compound, symmetry, functional, remark, result
AsAuCs2, No. 63, DFT (PBEsol), -, computed Eg 0.8 eV
Na5AuCl4, C2/m, revTPSS, doubtful: it includes the strain energy of another functional's geometry, formation energy per atom -1.4 eV per atom